Simulation summary

When MoOCl4 adsorbed on aminated monoclinic HfO2(001), with 3.8 bridging NH2 and 3.8 bridging OH per nm² (1.06 nm² cell, gas at 10 Pa) is calculated with transition-state theory on rev-vdW-DF2//r2SCAN+rVV10 (remark: not checked against measurements; the slab has a lower form), the log10 of the equilibrium fractional coverage by the intact molecule, ignoring reactions (250 °C) is -5.8.